According to MACE-MPA-0 (machine-learned potential), ordered InP0.875As0.125 in R3 (remark: without LO-TO splitting) has a top optical phonon of 294 cm-1.